Neutral Mg_Ga in ordered MgGa₁.₅Al₀.₅O₄ [R3m, No. 160] (28-atom cell) was studied in r²SCAN, where its net spin moment of the cell equals 1 μB and its largest spin moment on one atom equals 0.311 μB.
The (100) surface of AgCuAl2Te4 [I-42m] (15.2 Å film) was studied in HSEsol, where its ionization energy equals 5.65 eV.
Within r²SCAN, Pb₄SnS₅(100) [I4/m, No. 87] (18.6 Å film) (remark: doubtful: the cells may differ in a second way, such as a distortion that only some of them made, so their differences needn't come from the stated change) is found to have a calculated smallest direct gap of 1.187 eV.
Neutral V_N (next to 1 Mo and 3 Nb) in Nb₂MoAl₃N₆ [P3m1, No. 156] (48-atom cell) was studied in r²SCAN (remark: doubtful: the cells may differ in a second way, such as a distortion that only some of them made, so their differences needn't come from the stated change), where its density of states within about 0.4 eV of the Fermi level equals 0.293 states/eV per atom.
CsCuBr₃ [I4/mmm, No. 139] was studied in PET-OMat-S (machine-learned potential), where its bulk modulus equals 11 GPa.
Within PBEsol+DMFT, Ti₆InGaSe [F4̄3m, No. 216] is found to have a largest lasting moment of a d shell in the paramagnet of 0.083 μB and a largest instantaneous moment of a d shell of 1.653 μB.
Within mBEEF, Ge_Al (site 2 of 2) in ordered Ga₀.₄Al₀.₆P [C2, No. 5] (1 in 9) (remark: doubtful: it includes the strain energy of another functional's geometry) is found to have a substitution energy of 2.66 eV.
Within HISS, Mg₃BN₃(110) [P4/mmm, No. 123] (4.4 Å film) is found to have an ionization energy of 5.08 eV.